NiCu2Zn2 [Cmmm] by r²SCAN → real permittivity ε′ at 633 nm -11, imaginary part of the dielectric function at 633 nm 13
As1 Sn1 Y2 [R-3m] by r²SCAN+rVV10 → real permittivity ε′ at 633 nm 2.9, imaginary part of the dielectric function at 633 nm 10
Ca1 Cu2 Eu2 O6 [C2/c] by r²SCAN+U → real permittivity ε′ at 633 nm 4.4, imaginary part of the dielectric function at 633 nm 0.35
Ca2 Cu1 Ge6 [Amm2] by r²SCAN → real permittivity ε′ at 633 nm -3.5, imaginary part of the dielectric function at 633 nm 14
B2 In1 Rh5 Y2 [P4/mbm] by r²SCAN → real permittivity ε′ at 633 nm 3.9, imaginary part of the dielectric function at 633 nm 19
Fe2 Ni3 [C2/m] by r²SCAN → real permittivity ε′ at 633 nm -5.6, imaginary part of the dielectric function at 633 nm 29
Ca2 La2 Pt3 [R-3m] by r²SCAN → real permittivity ε′ at 633 nm -1.0, imaginary part of the dielectric function at 633 nm 8.0
Cr1 Mo3 [Cmmm] by r²SCAN → real permittivity ε′ at 633 nm -0.17, imaginary part of the dielectric function at 633 nm 31
LaPd6Sn4 [P-6m2] by r²SCAN → real permittivity ε′ at 633 nm -0.76, imaginary part of the dielectric function at 633 nm 18
Cu1 S4 Y2 [P2_1/m] by r²SCAN → real permittivity ε′ at 633 nm 6.9, imaginary part of the dielectric function at 633 nm 1.6
Ag1 Au1 Zn6 [P-6m2] by r²SCAN → real permittivity ε′ at 633 nm -4.9, imaginary part of the dielectric function at 633 nm 28
Co1 Cr1 S2 [P-4m2] by r²SCAN+rVV10 → real permittivity ε′ at 633 nm 7.6, imaginary part of the dielectric function at 633 nm 8.1
Ga2 Ir2 La1 Y1 [P-3m1] by r²SCAN → real permittivity ε′ at 633 nm 2.5, imaginary part of the dielectric function at 633 nm 20
Ca4 N2 Sn3 Sr3 [Cmmm] by r²SCAN → real permittivity ε′ at 633 nm 7.9, imaginary part of the dielectric function at 633 nm 9.4
Fe2 Mg1 [P6_3/mmc] by r²SCAN → real permittivity ε′ at 633 nm -5.1, imaginary part of the dielectric function at 633 nm 16
As1 La4 Sb2 Te1 [P2/m] by r²SCAN+rVV10 → real permittivity ε′ at 633 nm 9.4, imaginary part of the dielectric function at 633 nm 7.7